When MoO2Cl2 on pristine rutile-type SnO2(110) (coverage 0.78 per nm², intact) is calculated with r2SCAN+rVV10 (remark: partly dissociated, with a bond stretched by over 18%; at best metastable, as a reacted form is lower in r2SCAN+rVV10; a bond of the surface opens), the d_min(O_ads-Sn_surf) is 2.09 angstrom, the d_min(Mo_ads-O_surf) is 1.81 angstrom, the maximum adsorption-induced Mo–O bond length change is 0.373 angstrom and the maximum adsorption-induced Mo–Cl bond length change is 0.074 angstrom.